DFT results

- tetragonal BaYSe2H in P4/mmm: mBEEF hole conductivity effective mass (directional harmonic mean) 0.514 m0
- tetragonal K2TlScCl6 in P4/mmm: PBEsol ΔEf -1.7 eV per atom